Relaxed structures from a DFT study of P on Si's site next to a vacancy of Si in SiC (P63mc); 4H polytype

They can include metastable forms, forms that only their symmetry keeps from distorting, and reference structures, such as a clean host or a free molecule. Many lattices were held, and may come from another functional. Learned potentials proposed many of the starting structures, and made any amorphous part.

A supercell with the defect (48 C, 1 P and 46 Si atoms, charge -3), relaxed in r2SCAN:
95
Lattice="9.2337 5.3311 0 -9.2337 5.3311 0 0 5.3311 10.0772" pbc="T T T"
Si -6.154 5.332 0.002
Si -0.001 5.333 -0.001
C -1.542 2.652 1.868
C 1.539 2.665 1.895
C -6.157 5.33 1.9
C -3.079 5.328 1.887
C -0.001 5.326 1.897
C 3.077 5.329 1.891
C -4.62 7.995 1.887
C -1.538 7.992 1.889
C 1.537 7.994 1.89
C 4.616 7.997 1.892
C -0.011 10.662 1.873
C 6.157 5.329 2.057
Si -0.009 1.768 2.505
Si -4.614 4.433 2.516
Si -1.543 4.426 2.501
Si 1.548 4.445 2.515
Si 4.659 4.466 2.494
Si -6.146 7.113 2.514
Si -3.08 7.117 2.505
Si -0.009 7.11 2.509
Si 3.088 7.1 2.51
Si 6.153 7.054 2.495
Si -1.585 9.793 2.495
Si 1.527 9.776 2.507
C -1.539 4.44 4.401
C 1.533 4.439 4.422
C -6.159 7.105 4.416
C -3.079 7.111 4.407
C 0.004 7.102 4.413
C 3.081 7.106 4.415
C 6.158 7.137 4.426
C -4.643 9.762 4.426
C -1.513 9.753 4.436
C 1.541 9.769 4.409
C 4.625 9.783 4.421
C -0.001 12.431 4.41
Si -3.066 5.341 5.049
Si -0.01 5.328 5.025
Si 3.079 5.326 5.048
Si -7.698 7.991 5.042
Si -4.622 8.006 5.044
Si -1.539 7.993 5.03
Si 1.543 7.994 5.039
Si 4.626 8.003 5.047
Si 7.69 7.996 5.044
Si -3.079 10.664 4.995
Si 0 10.651 5.047
Si 3.081 10.661 5.042
C -0.043 5.348 6.925
C -1.546 7.946 6.929
C -4.613 8 6.916
C 1.535 7.996 6.93
C 4.614 8.012 6.918
C -6.17 10.668 6.934
C -3.075 10.661 6.914
C 0.002 10.655 6.935
C 3.089 10.656 6.914
C 6.215 10.696 6.94
C -1.526 13.329 6.916
C 1.54 13.332 6.932
P -1.522 6.232 7.61
Si 1.531 6.231 7.587
Si -6.148 8.885 7.58
Si -3.095 8.884 7.563
Si 0.002 8.88 7.583
Si 3.088 8.892 7.568
Si 6.168 8.881 7.628
Si 1.552 11.546 7.582
Si -4.614 11.565 7.574
Si -1.543 11.557 7.575
Si 4.619 11.566 7.63
Si -0.015 14.207 7.571
C -1.35 6.33 9.291
C 6.158 8.709 9.389
C -3.083 8.888 9.448
C 4.462 11.644 9.393
C 1.556 6.22 9.471
C -6.169 8.912 9.468
C 0.01 8.907 9.468
C 3.075 8.885 9.454
C -4.635 11.531 9.463
C -1.525 11.529 9.465
C 1.514 11.546 9.467
C -0.003 14.213 9.453
Si -0.032 5.342 10.041
Si -1.545 7.966 10.037
Si 1.545 8.001 10.072
Si 4.66 8.022 10.052
Si -3.081 10.664 10.063
Si 3.123 10.687 10.057
Si -1.586 13.348 10.056
Si 1.541 13.325 10.067
Si 4.611 13.279 10.058

A supercell with the defect (48 C, 1 P and 46 Si atoms, charge -3), relaxed in HSE06:
95
Lattice="9.2337 5.3311 0 -9.2337 5.3311 0 0 5.3311 10.0772" pbc="T T T"
Si -6.154 5.332 0.003
Si -0.001 5.333 0
C -1.542 2.652 1.868
C 1.538 2.664 1.896
C -6.157 5.33 1.901
C -3.079 5.329 1.887
C -0.001 5.326 1.898
C 3.076 5.329 1.891
C -4.621 7.995 1.887
C -1.537 7.992 1.889
C 1.537 7.994 1.891
C 4.616 7.998 1.892
C -0.011 10.662 1.873
C 6.157 5.328 2.064
Si -0.01 1.767 2.506
Si -4.614 4.433 2.516
Si -1.543 4.426 2.501
Si 1.548 4.445 2.515
Si 4.658 4.465 2.496
Si -6.147 7.113 2.514
Si -3.08 7.117 2.505
Si -0.009 7.11 2.509
Si 3.088 7.1 2.51
Si 6.153 7.055 2.497
Si -1.584 9.792 2.498
Si 1.527 9.776 2.507
C -1.539 4.44 4.401
C 1.532 4.439 4.423
C -6.159 7.105 4.416
C -3.079 7.111 4.406
C 0.004 7.102 4.413
C 3.08 7.106 4.415
C 6.158 7.138 4.427
C -4.645 9.761 4.427
C -1.512 9.752 4.438
C 1.541 9.769 4.41
C 4.625 9.783 4.421
C -0.001 12.431 4.41
Si -3.065 5.341 5.048
Si -0.01 5.328 5.024
Si 3.079 5.326 5.049
Si -7.698 7.991 5.042
Si -4.622 8.005 5.043
Si -1.539 7.992 5.03
Si 1.543 7.994 5.039
Si 4.625 8.003 5.046
Si 7.69 7.996 5.043
Si -3.079 10.664 4.991
Si 0 10.651 5.049
Si 3.081 10.66 5.041
C -0.045 5.349 6.925
C -1.546 7.943 6.929
C -4.613 8 6.915
C 1.535 7.996 6.93
C 4.614 8.013 6.918
C -6.171 10.669 6.936
C -3.075 10.661 6.913
C 0.002 10.655 6.936
C 3.09 10.656 6.913
C 6.218 10.697 6.939
C -1.526 13.329 6.915
C 1.54 13.332 6.932
P -1.522 6.231 7.605
Si 1.529 6.23 7.588
Si -6.148 8.884 7.58
Si -3.095 8.884 7.562
Si 0.002 8.878 7.584
Si 3.088 8.893 7.569
Si 6.169 8.88 7.626
Si 1.553 11.546 7.583
Si -4.613 11.566 7.574
Si -1.544 11.558 7.574
Si 4.619 11.566 7.628
Si -0.015 14.207 7.572
C -1.345 6.332 9.286
C 6.158 8.704 9.386
C -3.083 8.889 9.448
C 4.458 11.646 9.39
C 1.557 6.22 9.472
C -6.169 8.913 9.468
C 0.01 8.908 9.469
C 3.075 8.885 9.455
C -4.636 11.531 9.463
C -1.525 11.529 9.465
C 1.513 11.546 9.468
C -0.002 14.213 9.453
Si -0.031 5.342 10.04
Si -1.544 7.967 10.035
Si 1.544 8.001 10.073
Si 4.659 8.02 10.051
Si -3.081 10.665 10.062
Si 3.121 10.688 10.056
Si -1.586 13.346 10.055
Si 1.542 13.325 10.067
Si 4.609 13.281 10.057

A supercell with the defect (48 C, 1 P and 46 Si atoms, charge -3), relaxed in PBEsol:
95
Lattice="9.2337 5.3311 0 -9.2337 5.3311 0 0 5.3311 10.0772" pbc="T T T"
Si -6.154 5.332 0.003
Si -0.001 5.333 0.001
C -1.542 2.653 1.868
C 1.537 2.664 1.896
C -6.158 5.33 1.901
C -3.08 5.329 1.886
C 0 5.326 1.899
C 3.076 5.327 1.891
C -4.623 7.995 1.886
C -1.536 7.992 1.889
C 1.538 7.993 1.891
C 4.617 7.998 1.892
C -0.011 10.661 1.874
C 6.158 5.328 2.042
Si -0.01 1.767 2.507
Si -4.614 4.434 2.516
Si -1.543 4.427 2.501
Si 1.547 4.444 2.517
Si 4.655 4.464 2.492
Si -6.148 7.112 2.515
Si -3.08 7.117 2.505
Si -0.008 7.11 2.511
Si 3.088 7.1 2.511
Si 6.153 7.058 2.494
Si -1.581 9.79 2.496
Si 1.527 9.775 2.507
C -1.539 4.44 4.399
C 1.533 4.439 4.423
C -6.159 7.105 4.416
C -3.08 7.111 4.404
C 0.005 7.102 4.413
C 3.081 7.106 4.415
C 6.158 7.138 4.422
C -4.643 9.762 4.422
C -1.513 9.753 4.433
C 1.541 9.769 4.409
C 4.626 9.784 4.42
C -0.001 12.431 4.411
Si -3.065 5.341 5.046
Si -0.01 5.327 5.026
Si 3.079 5.326 5.049
Si -7.698 7.991 5.044
Si -4.622 8.005 5.042
Si -1.539 7.992 5.03
Si 1.543 7.994 5.041
Si 4.626 8.004 5.045
Si 7.69 7.998 5.043
Si -3.08 10.665 4.989
Si 0 10.652 5.05
Si 3.081 10.66 5.041
C -0.047 5.348 6.926
C -1.547 7.943 6.929
C -4.612 7.998 6.916
C 1.534 7.996 6.931
C 4.616 8.014 6.918
C -6.171 10.669 6.937
C -3.075 10.662 6.91
C 0.002 10.656 6.938
C 3.092 10.656 6.915
C 6.219 10.698 6.935
C -1.528 13.331 6.916
C 1.541 13.332 6.934
P -1.523 6.231 7.604
Si 1.527 6.23 7.589
Si -6.146 8.883 7.581
Si -3.094 8.885 7.561
Si -0.001 8.877 7.585
Si 3.087 8.892 7.569
Si 6.168 8.885 7.623
Si 1.554 11.546 7.584
Si -4.613 11.567 7.574
Si -1.545 11.56 7.575
Si 4.623 11.564 7.626
Si -0.014 14.208 7.571
C -1.358 6.325 9.292
C 6.157 8.724 9.394
C -3.083 8.892 9.448
C 4.476 11.636 9.398
C 1.553 6.218 9.474
C -6.165 8.91 9.469
C 0.007 8.906 9.47
C 3.072 8.883 9.456
C -4.635 11.534 9.464
C -1.526 11.534 9.466
C 1.518 11.544 9.469
C 0 14.211 9.455
Si -0.033 5.339 10.043
Si -1.547 7.968 10.038
Si 1.541 7.999 10.074
Si 4.656 8.021 10.052
Si -3.081 10.667 10.063
Si 3.122 10.684 10.058
Si -1.583 13.349 10.058
Si 1.544 13.323 10.068
Si 4.614 13.281 10.059

A supercell with the defect (48 C, 1 P and 46 Si atoms, charge -3), relaxed in RPBE:
95
Lattice="9.2337 5.3311 0 -9.2337 5.3311 0 0 5.3311 10.0772" pbc="T T T"
Si -6.154 5.332 0.003
Si 0 5.333 0
C -1.543 2.653 1.869
C 1.537 2.664 1.896
C -6.157 5.33 1.901
C -3.08 5.329 1.887
C 0 5.326 1.898
C 3.076 5.327 1.891
C -4.622 7.995 1.886
C -1.537 7.993 1.889
C 1.538 7.994 1.891
C 4.617 7.998 1.892
C -0.011 10.661 1.874
C 6.158 5.328 2.03
Si -0.01 1.767 2.507
Si -4.614 4.433 2.516
Si -1.543 4.426 2.501
Si 1.548 4.445 2.516
Si 4.658 4.465 2.491
Si -6.147 7.113 2.515
Si -3.08 7.117 2.505
Si -0.008 7.11 2.51
Si 3.089 7.1 2.511
Si 6.153 7.055 2.493
Si -1.584 9.792 2.495
Si 1.527 9.775 2.507
C -1.539 4.44 4.399
C 1.533 4.439 4.423
C -6.159 7.105 4.415
C -3.08 7.111 4.405
C 0.004 7.102 4.413
C 3.081 7.106 4.415
C 6.158 7.137 4.421
C -4.643 9.762 4.421
C -1.513 9.754 4.432
C 1.541 9.769 4.409
C 4.626 9.783 4.419
C -0.001 12.431 4.41
Si -3.066 5.341 5.047
Si -0.01 5.327 5.025
Si 3.079 5.326 5.048
Si -7.698 7.991 5.043
Si -4.622 8.005 5.042
Si -1.539 7.992 5.03
Si 1.543 7.994 5.04
Si 4.626 8.004 5.045
Si 7.69 7.998 5.043
Si -3.08 10.665 4.989
Si 0 10.652 5.049
Si 3.081 10.66 5.041
C -0.044 5.347 6.926
C -1.547 7.946 6.929
C -4.612 7.998 6.916
C 1.534 7.996 6.931
C 4.616 8.014 6.919
C -6.17 10.668 6.936
C -3.075 10.662 6.91
C 0.001 10.656 6.937
C 3.092 10.656 6.915
C 6.215 10.695 6.937
C -1.528 13.331 6.916
C 1.541 13.331 6.933
P -1.525 6.23 7.609
Si 1.528 6.23 7.589
Si -6.146 8.883 7.58
Si -3.095 8.886 7.562
Si 0 8.878 7.585
Si 3.087 8.892 7.569
Si 6.167 8.884 7.627
Si 1.554 11.546 7.584
Si -4.613 11.567 7.574
Si -1.545 11.56 7.575
Si 4.622 11.563 7.629
Si -0.014 14.207 7.572
C -1.37 6.318 9.302
C 6.157 8.738 9.399
C -3.083 8.891 9.448
C 4.488 11.629 9.403
C 1.552 6.218 9.474
C -6.165 8.909 9.469
C 0.007 8.906 9.47
C 3.074 8.884 9.456
C -4.635 11.535 9.463
C -1.526 11.535 9.466
C 1.518 11.544 9.469
C -0.001 14.211 9.455
Si -0.035 5.34 10.043
Si -1.548 7.966 10.039
Si 1.542 7.999 10.074
Si 4.659 8.024 10.052
Si -3.081 10.667 10.063
Si 3.126 10.685 10.057
Si 1.544 13.324 10.067
Si 4.614 13.278 10.058
Si -1.586 13.351 10.057
